First-principles data

Compound; System; Theory; Remark; Removal energy at the easiest site found, with any ligands taken from the surface [eV]
Si(100)-(2×1), with one H on each dimer atom, after adsorbing 2.5 HCl per nm²; removal of one surface atom as SiHCl2(g), 1.18 nm² cell; r2SCAN+rVV10; "not checked against measurements; a rebuilt layer, which a real surface needn't reach; an upper bound"; 3.12